{"compound": "rhombohedral TaAg3SSe3", "space_group": "R3m, #160", "method": "PET-OMat-S (machine-learned potential)", "G_VRH [GPa]": 10.47, "VRH Young's modulus [GPa]": 26.98, "elastic stiffness coefficient c11 [GPa]": 33.70, "elastic stiffness coefficient c12 [GPa]": 12.73, "elastic stiffness coefficient c13 [GPa]": 16.44, "elastic stiffness coefficient c33 [GPa]": 33.04}
{"compound": "monoclinic ZnHgCd2Te4", "space_group": "Cm, #8", "system": "+1.5% shear deformation between [001] and [010]", "method": "WC", "directional harmonic mean hole mass ⟨1/mh*⟩⁻¹ [m₀]": 0.094}
{"compound": "tetragonal Al2Rh4FeMg", "space_group": "P4/mmm, #123", "method": "DFT-HSE06", "DOS within ~0.2 eV of EF [states/eV per atom]": 0.137, "spin polarization near EF [%]": -23.78, "G_VRH [GPa]": 113.6, "VRH Young's modulus [GPa]": 284.9, "elastic stiffness coefficient c11 [GPa]": 346.7, "elastic stiffness coefficient c12 [GPa]": 120.2}
{"compound": "TiSiC2", "space_group": "R3m", "system": "R3m order with 38% unlike pairs", "method": "DFT-r2SCAN", "remark": "doubtful", "CBM effective mass [m₀]": 0.96}
{"compound": "monoclinic HgZnAs2P2", "space_group": "C2, #5", "system": "C2 ordering, 50% unlike pairs", "method": "PET-MAD-S 1.6 (machine-learned potential)", "volume [Å^3/atom]": 22.2}
{"compound": "BaNpO3", "space_group": "Pm-3m", "method": "HISS", "volume [Å^3/atom]": 17.0}
{"compound": "monoclinic C14H8N2", "space_group": "P2_1, #4", "system": "1.5 GPa", "method": "r2SCAN+D3(BJ)", "remark": "doubtful: this method may have relaxed the cell to another structure than the given one", "lowest optical phonon frequency at Γ (imaginary shown as negative) [cm⁻¹]": 38.28}
{"compound": "tetragonal Ni2PdPtFe2", "space_group": "P4/mmm, #123", "method": "DFT-r2SCAN", "elastic stiffness coefficient c13 [GPa]": 173.4, "elastic stiffness coefficient c33 [GPa]": 257.0, "elastic stiffness coefficient c44 [GPa]": 98.31, "largest single-site spin moment (m_max) [μ_B]": 3.187, "Poisson's ratio νH in the Hill approximation": 0.344, "polycrystalline longitudinal sound velocity [km s⁻¹]": 5.047}
{"compound": "Ge5Se6", "space_group": "R-3m", "system": "on the lattice of Ge5Te6", "method": "r2SCAN+rVV10", "DOS within ~0.4 eV of EF [states/eV per atom]": 0.417}
{"compound": "orthorhombic Al4GeO4", "space_group": "Cmc2_1, #36", "method": "DFT-PBEsol", "median ħω of optical transitions [eV]": 5.693}
{"compound": "AgCu3Al6", "space_group": "P3m1", "method": "DFT-HSE06", "remark": "without LO-TO splitting", "highest phonon wavenumber at q = 0 (without LO–TO splitting) [cm⁻¹]": 339}
{"compound": "orthorhombic Pd2Co", "space_group": "Pnma, #62", "method": "PET-OMat-S (machine-learned potential)", "lowest optical phonon frequency at Γ (imaginary shown as negative) [cm⁻¹]": 69.91}
{"compound": "Sc2ZrNiCu2Ga3", "space_group": "Ima2", "method": "HISS", "DOS within ~0.4 eV of EF [states/eV per atom]": 0.305}
{"compound": "ScSiGeTaO8", "space_group": "I-4m2", "system": "+2.4% biaxial strain in the (001) plane, other dimensions held", "method": "DFT-PBEsol", "remark": "doubtful", "CBM effective mass [m₀]": 2.07}
{"compound": "orthorhombic FeMoV6", "space_group": "Cmmm, #65", "method": "DFT-PBEsol", "calculated band gap [eV]": 0.00}
{"compound": "In2B2PSb3", "space_group": "P-4m2", "method": "PET-OMat-S (machine-learned potential)", "lowest optical phonon frequency at Γ (imaginary shown as negative) [cm⁻¹]": 41.18}
{"compound": "tetragonal ZnPbSe2", "space_group": "I-42d, #122", "method": "DFT (LDA)", "remark": "doubtful: it includes the strain energy of another functional's geometry", "ΔHf [eV/atom]": -0.40}
{"compound": "orthorhombic Pb2BaTe2Se", "space_group": "Immm, #71", "method": "DFT (LDA)", "calculated band gap [eV]": 1.14}
{"compound": "Zn3Hg3Se5Te", "space_group": "P3m1", "method": "DFT-PBEsol", "remark": "without LO-TO splitting", "highest phonon wavenumber at q = 0 (without LO–TO splitting) [cm⁻¹]": 223}
{"compound": "tetragonal Mo2RuSiN2", "space_group": "P4mm, #99", "method": "DFT-r2SCAN", "volume [Å^3/atom]": 11.4}
{"compound": "orthorhombic FeNi3", "space_group": "Pmmm, #47", "method": "PBEsol+SOC", "DOS within ~0.2 eV of EF [states/eV per atom]": 1.046, "largest single-site spin moment (m_max) [μ_B]": 2.700, "magnitude of the largest atomic orbital magnetic moment [μ_B]": 0.055, "measured": "Fe0.25Ni0.75 (Pm-3m): ordered moment 3.1 μB (single crystal, for Fe, 300 K, atomically ordered, neutron scattering)"}
{"compound": "monoclinic Hf2V2O7", "space_group": "C2/m, #12", "method": "MS0", "remark": "doubtful: it includes the strain energy of another functional's geometry", "ΔHf [eV/atom]": -3.08}
{"compound": "cubic lead(II) selenide", "space_group": "I-43m, #217", "method": "TASK", "calculated band gap [eV]": 3.41, "measured": "PbSe (phase not stated): band gap 0.26 eV (300 K, thermal band gap)"}
{"compound": "rhombohedral AlNi3Mn2S8", "space_group": "R-3m, #166", "method": "DFT-PBEsol", "ΔHf [eV/atom]": -0.59}
{"compound": "YbScRh2Te2", "space_group": "P-4m2", "system": "+0.5% biaxial strain in the (001) plane", "method": "DFT-PBEsol", "remark": "4f levels left out", "calculated band gap [eV]": 0.00}
{"compound": "orthorhombic InGaO3", "space_group": "Cmcm, #63", "method": "DFT-PBEsol", "ρ [g/cc]": 7.495, "mean nearest-neighbor separation [Å]": 2.029, "unit-cell parameter a [Å]": 2.985, "cell parameter along the b axis [Å]": 9.748, "lattice parameter c [Å]": 7.083, "mean distance d_avg of the 6 nearest atoms from the In site [Å]": 2.271}
{"compound": "orthorhombic Zr2YGe4", "space_group": "Immm, #71", "method": "DFT-r2SCAN", "calculated band gap [eV]": 0.00}
{"compound": "hexagonal Pd6ScGe2", "space_group": "P-62m, #189", "method": "DFT-HSE06", "volume [Å^3/atom]": 15.4}
{"compound": "monoclinic In4Zn2La3", "space_group": "C2/m, #12", "method": "DFT-PBEsol", "calculated band gap [eV]": 0.00}
{"compound": "vacancy-ordered double perovskite cesium hexachlorotellurate", "method": "DFT-PBEsol", "bulk modulus [GPa]": 11}
{"compound": "monoclinic TiCaF5", "space_group": "C2/c, #15", "method": "DFT-HSE06", "ΔHf [eV/atom]": -3.86}
{"compound": "AuZnI3", "space_group": "C2/m", "method": "DFT (LDA)", "remark": "doubtful: the cell's symmetry or starting geometry may have kept it from a lower structure", "calculated band gap [eV]": 0.68}